Calculations on orthorhombic Ni2Pt3MnFe2 (Cmmm, orthorhombic) with WC yield a magnetic moment of 1.4 μB/atom.
With r2SCAN, we obtain for trigonal BiMn2Cl (P3m1, trigonal) (pressure: 1.5 GPa) a magnetic moment of 0.0 μB/atom.
Calculations on rhombohedral cesium manganese chloride (R-3m, rhombohedral) ([1-100] axis strained uniaxially by -3%) with PBEsol (remark: not the ground state) yield a magnetic moment of 1.0 μB/atom.
With PBE, we obtain for monoclinic V2WHfSi4 (Pm, monoclinic) a magnetic moment of 0.1 μB/atom.